First-principles data

Crystal	Case	Theory	Remark	Vertical transition energy for radiative electron capture, initial charge state +1 [eV]	E_abs for electron photoemission to the conduction band from q = 0 (vertical) [eV]	Classical (Franck-Condon) emission energy for radiative hole capture at charge 0 [eV]	Vertical optical transition energy for hole ionization at q = +1 [eV]
zinc-blende Si₀.₅Ge₀.₅	F in an interstitial position (Fᵢ), an ordered alloy, net spin 0 μB at charge +1 and 1 μB at charge 0	DD-r2SCAN	the same atoms are lower as another defect; one charge is never the lowest (negative U); such values missed their lab check	0.12	0.63	0.47	0.98